Compound & Space group & System & Theory & Remark & Result \\
\hline
Al$_{5}$Sb$_{3}$Te$_{3}$ & Pmm2 & neutral tellurium-on-antimony antisite defect (Te$_\text{Sb}$) (site 2 of 2), 44-atom simulation cell, with respect to the elemental phases & PBEsol & doubtful & E$_{form}$ 0.53 eV \\
WMoGe$_{2}$Si$_{2}$ & Amm2 & - & HSE06 & - & density of states within about 0.4 eV of the Fermi energy 0.088 states/eV per atom \\
ZnIrF$_{6}$ & R$\bar{3}$ & iron dopant on an iridium site (Fe$_\text{Ir}$), site fraction 1/4 & PBEsol & - & density of states within about 0.4 eV of the Fermi energy 0.474 states/eV per atom; near-E$_{F}$ spin polarization -57.98 %; net spin magnetic moment per cell 8.989 μ_B; highest spin moment of any atom 4.046 μ_B \\
Ga$_{3}$BNAs$_{3}$ & P1 & neutral gallium-on-arsenic antisite defect (Ga$_\text{As}$) (next to 4 Ga), 32-atom supercell & HISS & - & density of states within about 0.4 eV of the Fermi energy 0.079 states/eV per atom \\
Ca2SiS4 & Fddd & Na substituting for Ca, 1 in 8 & r2SCAN+D3(BJ)-ATM & doubtful: the moment doesn't fit the electron count, so bands are partly filled on this k-mesh & net spin magnetic moment per cell 0.513 μ_B; highest spin moment of any atom 0.077 μ_B \\
Ta$_{4}$Ga$_{2}$N (1 0 0) & Pbam & 10.8 Å thick & PBEsol & - & work function Φ 4.43 eV \\
Cu6InGa & P-6m2 & neutral Ga-on-Cu antisite (site 2 of 2), 24-atom cell, from the pure elements & HSE06 & doubtful: it includes the strain energy of another functional's geometry & E$_{form}$ 0.09 eV \\
U3Fe2Si7 & P2/m & - & PBEsol+SOC & - & density of states within about 0.4 eV of the Fermi energy 1.408 states/eV per atom; highest spin moment of any atom 1.185 μ_B; max. abs. orbital moment on a single atom 1.766 μ_B \\
MgHgPb$_{2}$P$_{4}$ & I$\bar{4}$ & - & PET-OMAD-S+D3(BJ) (machine-learned potential) & - & volume per atom 25.4 Å³/atom \\
CoNi2Sb & P4/mmm & Pb substituting for Sb, 1 in 8 & r²SCAN & - & substitution energy E$_{sub}$ 1.29 eV \\
BaRh$_{6}$Ge$_{4}$ & P$\bar{6}$m2 & neutral germanium vacancy defect (Vac$_\text{Ge}$) (10-fold site), 33-atom supercell & HSE06 & - & density of states within about 0.4 eV of the Fermi energy 0.388 states/eV per atom \\
Ba$_{3}$Ti$_{2}$O$_{6}$ (1 0 1) & I4/mmm & 11.7 Å thick & r²SCAN & - & nearest-neighbor distance averaged over all atoms 2.149 Å; extent of the slab's atomic coordinates along the surface normal 11.15 Å; minimum atomic pair distance r$_{min}$ 1.781 Å \\